Calculated properties

formula & system & functional & remark & E$_{slab}$+ads − E$_{slab}$ − E$_{ads}$,free [eV] \\
\hline
SiMe3(NEt2) adsorbed on α-cristobalite SiO2(101) with 4.9 single silanols per nm² & coverage 0.61 per nm², intact & r2SCAN+rVV10 & this method missed its lab check & -1.02 \\